LDA on rescaled PBEsol geometries gives the B step (close-packed, with a triangular microfacet) on the (111) surface of Rh in Fm-3m (unreconstructed, one layer high) (remark: not checked against measurements; not resolved from the numerical error) a step interaction parameter A (E_int/L = A/w² for step length L and terrace width w) of 194 meV Å. RPBE on rescaled PBEsol geometries predicts that the step along [011] on the (100) surface of Al in Fm-3m (unreconstructed, one layer high) (remark: not checked against measurements; not converged with the slab's thickness or the k-mesh; not resolved from the numerical error) has a step interaction parameter A (E_int/L = A/w² for step length L and terrace width w) of -1 meV Å. r2SCAN+rVV10 on rescaled PBEsol geometries gives the [001] step on the (110) surface of Mo in Im-3m (unreconstructed, one layer high) (remark: not checked against measurements; fitted to a few narrow terraces) a step interaction parameter A (E_int/L = A/w² for step length L and terrace width w) of -290 meV Å.